Calculated properties

dissociation of adsorbed CH2CCHCO into adsorbed CHCCHCO and H on the Al/Ru-terminated RuAl(110) surface | optB88-vdW//rev-vdW-DF2 (remark: the same calculation in rev-vdW-DF2 missed its lab check) | activation energy (Ea) relative to the adsorbed reactant state: 0.12 eV
reaction Ir(acac)(CO)2* → Ir(CH3C(O)CHC(CH2)O)(CO)2* + H* on Ir(100), acac: acetylacetonate | rev-vdW-DF2 (remark: this method missed its lab check; it probably has a faster way to split) | activation energy (Ea) relative to the adsorbed reactant state: 0.59 eV | transition-state level on the energy profile, with the gas-phase reactant as zero: -2.88 eV
reaction Hf(NH2)CpCl2* → Hf(NH2)CpCl* + Cl* on Hf/N-terminated HfN(100) | RPBE//rev-vdW-DF2 | activation energy (Ea) relative to the adsorbed reactant state: 0.29 eV
CH3C(O)2CHC(CH2)O(a) → CH3C(O)2CHC(CH)O(a) + H(a) on the Rh(100) facet | optB88-vdW//rev-vdW-DF2 (remark: the same calculation in rev-vdW-DF2 missed its lab check) | activation energy (Ea) relative to the adsorbed reactant state: 0.89 eV
reaction Al(CH3CH(CH2)CH3)2(hfac)* → Al(CH3CH(CH2)CH3)(hfac)* + CH3CH(CH2)CH3* on Al/Cu-terminated η2-CuAl(001) (axes b < c < a), hfac: hexafluoroacetylacetonate | rev-vdW-DF2 (remark: this method missed its lab check; an earlier saddle may be higher) | activation energy (Ea) relative to the adsorbed reactant state: 0.13 eV | transition-state level on the energy profile, with the gas-phase reactant as zero: -2.89 eV
the reaction AlClI* → AlCl* + I* on Al/Cu-terminated θ-CuAl2(101) | rev-vdW-DF2 (remark: this method missed its lab check) | activation energy (Ea) relative to the adsorbed reactant state: 0.27 eV
reaction NiH(tmeda)Cl* → Ni(tmeda)Cl* + H* on Ni(111), tmeda: tetramethylethylenediamine | optB88-vdW//rev-vdW-DF2 (remark: the same calculation in rev-vdW-DF2 missed its lab check) | activation energy (Ea) relative to the adsorbed reactant state: 0.23 eV
reaction Co(tmeda)Cl2* → Co(CH3N(CH2)CH2CH2N(CH3)CH3)Cl2* + H* on Co/Si-terminated CoSi(100) precovered with 6.4 Cl per nm², 1.56 nm² cell, tmeda: tetramethylethylenediamine | r2SCAN+rVV10//rev-vdW-DF2 (remark: the same calculation in rev-vdW-DF2 missed its lab check on clean surfaces' barriers; the energy of spin polarization is rev-vdW-DF2's; the barrier may be too low, as DFT didn't follow the whole path; the slab's lower magnetic state isn't used; may be off by tenths of an eV, from the treatment of spin) | activation energy (Ea) relative to the adsorbed reactant state: 1.66 eV
the reaction (CH3)2NNH2* → CH3N(CH2)NH2* + H* on Ru(0001) precovered with 1.9 chd per nm², 1.59 nm² cell, chd: 1,3-cyclohexadiene | rev-vdW-DF2 (remark: this method missed its lab check on clean surfaces' barriers) | activation energy (Ea) relative to the adsorbed reactant state: 0.54 eV
dissociation of adsorbed CH3C(CH3)N into CH3CCH3* and N* on Al-terminated Ni2Al3(10-11) | RPBE//rev-vdW-DF2 | activation energy (Ea) relative to the adsorbed reactant state: 0.75 eV
the reaction HCOOH* → CHOH* + O* on Mo(110) precovered with 2.7 CH2CHCH2 per nm², 1.12 nm² cell | optB88-vdW//rev-vdW-DF2 (remark: the same calculation in rev-vdW-DF2 missed its lab check on clean surfaces' barriers) | activation energy (Ea) relative to the adsorbed reactant state: 0.42 eV | coverage-induced shift of the transition-state energy from its clean-surface value, both relative to the gas phase: 0.19 eV
CHOH* → COH* + H* on the Mo/Si-terminated (110) surface of tetragonal MoSi2 | optB88-vdW//rev-vdW-DF2 (remark: the same calculation in rev-vdW-DF2 missed its lab check) | activation energy (Ea) relative to the adsorbed reactant state: 0.37 eV
the reaction Al(Me-amd)I2* → AlI2* + Me-amd* on Al-terminated NiAl(100), Me-amd: N,N'-dimethylacetamidinate | rev-vdW-DF2 (remark: this method missed its lab check; a bond is so stretched that an adsorbate may be little more than its pieces; the surface itself rearranges; only an estimate, as no saddle converged; further bonds break past the saddle) | activation energy (Ea) relative to the adsorbed reactant state: 1.04 eV
dissociation of adsorbed MoOBr into MoBr* and O* on Si-terminated Mo5Si3(110) | rev-vdW-DF2 (remark: this method missed its lab check; the saddle has no imaginary mode on a rigid slab) | activation energy (Ea) relative to the adsorbed reactant state: 0.38 eV
Si3H8* → SiH3SiH2* + SiH3* step on MnP-type RhSi(011) (setting b < a < c) with Si termination and 12.6 Si atoms nm⁻² of precoverage, 1.58 nm² cell | r2SCAN+rVV10//rev-vdW-DF2 (remark: the same calculation in rev-vdW-DF2 missed its lab check on clean surfaces' barriers; the search may have missed a lower arrangement of the layer) | activation energy (Ea) relative to the adsorbed reactant state: 0.71 eV | transition-state energy relative to the separately adsorbed products: 1.91 eV | transition-state level on the energy profile, with the gas-phase reactant as zero: 0.15 eV
hydrogen transfer to the surface (Si3H8* → SiH3SiHSiH3* + H*) on Si-terminated C54-TiSi2(111) with an initial Br adatom density of 8.8 nm⁻², 1.36 nm² cell | optB88-vdW//rev-vdW-DF2 (remark: the same calculation in rev-vdW-DF2 missed its lab check on clean surfaces' barriers; the surface itself rearranges; the layer rearranges into a lower form than its reference; it may split as it lands; the layer has a lower arrangement that the search missed; counts from the reactant's rearranged layer; the top may be too high, as its layer is in a higher form than the reactant's; the search may have missed a lower arrangement of the layer; may include a further rebuilding of the surface; the layer is metastable) | activation energy (Ea) relative to the adsorbed reactant state: 2.13 eV